Simulation summary

H interstitial in amorphous In-W-Zn-O (In:W:Zn = 3:1:2), q = -1, hydroxyl site: O coordinated by In (2.12 Å), In (2.37 Å), In (2.38 Å), next O 1.66 Å away from H by r2SCAN (remark: a learned potential made the glass; this method's wavenumbers just missed their lab check) => ω(O-H), harmonic stretch 2967 cm⁻¹, O–H bond length 1.003 angstrom, H Bader charge 0.62 e
interstitial H in amorphous In-W oxide (In:W = 5:1), charge +1, as a hydroxyl whose O is bonded to In at 2.15 Å, In at 2.18 Å, In at 2.56 Å, with the next O 1.96 Å from H by r2SCAN (remark: a learned potential made the glass; this method's wavenumbers just missed their lab check) => ω(O-H), harmonic stretch 3533 cm⁻¹, O–H bond length 0.977 angstrom, H Bader charge 0.62 e